## SrBiI (I4/mmm)
r2SCAN+rVV10 results
least plasma energy over polarisations: 0.32 eV
share of sunlight that a flat surface absorbs: 42 %
plasmonic quality −ε1/ε2 at 633 nm: 0.64
reflectance at 633 nm: 68 %

## Mg3VPt4 (I4/mmm), wavelength: 633, thickness: 10
r2SCAN meta-GGA results
least plasma energy over polarisations: 4.84 eV
reflectance at 633 nm: 63 %
plasmonic quality −ε1/ε2 at 633 nm: 0.47
lightness L*: 83
redness a*: -1
yellowness b*: 6

## Li2C6I (R3m)
r2SCAN+rVV10 results
least plasma energy over polarisations: 0.29 eV
share of sunlight that a flat surface absorbs: 48 %
plasmonic quality −ε1/ε2 at 633 nm: 1.67
reflectance at 633 nm: 63 %

## HgI<sub>4</sub> (Cmcm)
r2SCAN+rVV10 results
least plasma energy over polarisations: 0.01 eV
share of sunlight that a flat surface absorbs: 49 %
plasmonic quality −ε1/ε2 at 633 nm: 0.00
reflectance at 633 nm: 50 %
transmittance of daylight through a film 10 nm thick: 86 %
contrast of the reflectance between polarisations at 633 nm: 55 points

## LiMgAuIn (F-43m), wavelength: 633, thickness: 10
GGA-PBEsol results
least plasma energy over polarisations: 7.12 eV
width of the clear window above the lowest plasmon: 0.00 eV
reflectance at 633 nm: 25 %
plasmonic quality −ε1/ε2 at 633 nm: 0.00
lightness L*: 73
redness a*: -12

## Hg<sub>3</sub>B<sub>2</sub>F<sub>7</sub> (R-3m)
r2SCAN+rVV10 results
least plasma energy over polarisations: 0.45 eV
share of sunlight that a flat surface absorbs: 65 %
plasmonic quality −ε1/ε2 at 633 nm: 0.88
reflectance at 633 nm: 45 %

## Tl3O2 (P-3m1), wavelength: 633, thickness: 10
r2SCAN meta-GGA results
least plasma energy over polarisations: 3.01 eV
reflectance at 633 nm: 32 %
plasmonic quality −ε1/ε2 at 633 nm: 0.00
lightness L*: 63
redness a*: 0.00
yellowness b*: -3

## RaBaCu<sub>4</sub>As<sub>4</sub> (Cmmm), wavelength: 633, thickness: 10
GGA-PBEsol results
least plasma energy over polarisations: 3.46 eV
ratio of the second-greatest to the greatest of the three principal plasma energies: 1
width of the clear window above the lowest plasmon: 0.00 eV
reflectance at 633 nm: 37 %
plasmonic quality −ε1/ε2 at 633 nm: 0.00
lightness L*: 66

## ScHfTi<sub>2</sub>N<sub>4</sub> (P4/mmm)
r2SCAN meta-GGA results
least plasma energy over polarisations: 6.78 eV
share of sunlight that a flat surface absorbs: 31 %
plasmonic quality −ε1/ε2 at 633 nm: 2.04
reflectance at 633 nm: 74 %
contrast of the reflectance between polarisations at 633 nm: 18 points
ratio of the second-greatest to the greatest of the three principal plasma energies: 0.96

## Mg<sub>2</sub>TiPd<sub>3</sub> (P-3m1), wavelength: 633, thickness: 10
GGA-PBEsol results
least plasma energy over polarisations: 4.63 eV
ratio of the second-greatest to the greatest of the three principal plasma energies: 1
reflectance at 633 nm: 63 %
plasmonic quality −ε1/ε2 at 633 nm: 0.50
lightness L*: 80
redness a*: 3

## ReSi<sub>2</sub> (I4/mmm)
r2SCAN meta-GGA results
least plasma energy over polarisations: 5.31 eV
share of sunlight that a flat surface absorbs: 47 %
plasmonic quality −ε1/ε2 at 800 nm: 0.82
reflectance at 800 nm: 66 %
transmittance of daylight through a film 10 nm thick: 64 %

## LuSe<sub>2</sub>S (Cmcm), wavelength: 633, thickness: 10
r2SCAN meta-GGA results
least plasma energy over polarisations: 0.29 eV
width of the clear window above the lowest plasmon: 0.00 eV
reflectance at 633 nm: 69 %
plasmonic quality −ε1/ε2 at 633 nm: 4.42
lightness L*: 86
redness a*: -6